Computed values

According to SevenNet-0 (machine-learned potential), Mo6Al7 (R-3m) has an energy of formation of -0.18 eV/atom.

At the DFT-LDA level, HfSi5Ge5C (Cm) (remark: doubtful: it includes the strain energy of another functional's geometry) shows an energy of formation of 0.09 eV/atom.

At the EAM (force field) level, FeNi2 (Cmmm) (-0.75% biaxial strain in the (100) plane) shows an energy relative to the unstrained cell of 1.478 meV/atom and a mean in-plane stress, positive in tension of -3.163 GPa.

According to DFT (PBE), Ba2YNbO6 (Fm-3m) (-4.5% uniaxial strain along [111]) has a mean electron mass of 0.57 m_e.

At the r2SCAN meta-GGA level, BaPbO3 (Imma) (+1% uniaxial strain along [100], other dimensions held) shows a mean distance to the nearest neighbour of 2.283 Å, a shortest distance from Pb to its first shell of neighbours of 2.176 Å and a longest distance from Pb to its first shell of neighbours of 2.187 Å.

At the r2SCAN+D3(BJ) level, a two-dimensional (2D) nanosheet of Sb2SeTe2 (-0.75% uniaxial strain along a shortest lattice vector) shows a theoretical smallest direct gap of 0.970 eV.

According to r2SCAN meta-GGA, ordered Hf0.25Zr0.75O2 (C222) has a static permittivity of 14.5.

According to PW91, ordered Hf0.5Zr0.5O2 (I4_1/a) has a theoretical smallest direct gap of 4.329 eV.

At the DFT-LDA level, V2PtNiSi2 (R3m) shows a net moment of 0.31 μB/atom.

According to SevenNet-l3i5 (machine-learned potential), antiperovskite Sc3SnC has a volume of 18.7 Å³/atom.

At the PBE+U level, Sr3MgCrO6 (C2/c) shows an energy of formation of -2.88 eV/atom.

At the r2SCAN meta-GGA level, ZrO2 (P42/nmc) shows an elastic constant C33 of 311.8 GPa, an elastic constant C44 of 31.23 GPa, a Poisson's ratio (Hill average) of 0.328, a longitudinal speed of sound in a polycrystal of 6.975 km/s, a transverse speed of sound in a polycrystal of 3.526 km/s and an elastic Debye temperature of 524.4 K. In the lab, ZrO2 (P42/nmc) shows a Poisson's ratio of 0.31 (tetragonal, TZP ceramic). In the lab, ZrO2 (phase not stated) shows a longitudinal speed of sound of 7020 m/s (ceramic, sample density 5.70 g/cm3) and a transverse speed of sound of 3660 m/s (ceramic, sample density 5.70 g/cm3).